| formula | symmetry | method | heat of formation [eV atom⁻¹] |
|---|---|---|---|
| La6IrPt2Br3 | C2/m | r2SCAN+rVV10 | -1.45 |
| Sn3Pd4MgBa2 | P-4m2 | r2SCAN meta-GGA | -0.73 |
| Ba6Pt2AsI3 | C2/m | r2SCAN+rVV10 | -1.42 |
| PaSc3Cs3Se8 | R-3m | r2SCAN+rVV10 | -1.83 |
| YAuIn2 | P4/mmm | r2SCAN meta-GGA | -0.58 |
| WTl2CsCl8 | P2/m | r2SCAN+U+rVV10 | -1.23 |
| VP5O15 | P21/m | r2SCAN+rVV10 | -2.16 |
| ScTh2B6C3 | P6/mmm | r2SCAN meta-GGA | -0.67 |
| Mo2WTe2Se2S2 | P3m1 | r2SCAN+rVV10 | -0.59 |
| InAg3 | C2/m | r2SCAN meta-GGA | -0.03 |
| TaUK2O6 | Fm-3m | r2SCAN+U | -3.09 |
| C12H11Br2HgN3O2 | P-1 | r2SCAN+rVV10 | -0.17 |
| Ga2RaSiSe6 | P1 | r2SCAN+rVV10 | -1.05 |
| ZnCuMg14 | P-6m2 | r2SCAN meta-GGA | 0.02 |
| ZrInSe2 | C2/m | r2SCAN+rVV10 | -1.10 |
| RbTlCaF4 | I4mm | r2SCAN meta-GGA | -3.15 |
| Sn2La5Sb2 | Cmce | r2SCAN+rVV10 | -1.17 |
| Tm5Ir4Si10 | P4/mbm | r2SCAN meta-GGA | -0.96 |
| potassium orthogermanate | P21/c | r2SCAN meta-GGA | -1.82 |
| Re3FeLa5O16 | P-1 | r2SCAN+U | -2.89 |
| Nd2O4 | C2/m | r2SCAN meta-GGA | -3.08 |
| In4Mg7La3 | C2/m | r2SCAN meta-GGA | -0.40 |
| Ni2Cu3Al3 | P-62m | r2SCAN meta-GGA | -0.35 |
| TcCs2BrCl5 | I4mm | r2SCAN+rVV10 | -1.72 |
| MgAl2Si6O16 | P1 | r2SCAN meta-GGA | -3.00 |
| Na8TiP4 | Fd-3m | r2SCAN meta-GGA | -0.65 |
| RuCo3 | P63/mmc | r2SCAN meta-GGA | 0.17 |
| HgTbCsSe3 | Cmcm | r2SCAN+rVV10 | -1.47 |
| Zn3AuLa4 | P4/mmm | r2SCAN meta-GGA | -0.46 |
| ZnAg4 | C2/m | r2SCAN meta-GGA | -0.01 |
| Ce2Rb2Te5 | Cmce | r2SCAN+rVV10 | -1.38 |
| Zn2Cu2IrNi2 | C2/m | r2SCAN meta-GGA | -0.08 |